Crystal, Symmetry, Case, Method, Calculated largest eigenvalue gap in the neighborhood of the Fermi level [eV], Calculated energy gap between occupied and unoccupied states [eV]
Cd5Zn3Se8, "P3m1, No. 156", "neutral Cd-on-Zn antisite (CdZn) (site 3 of 3), 48-atom supercell", HSE06, 1.644, 1.644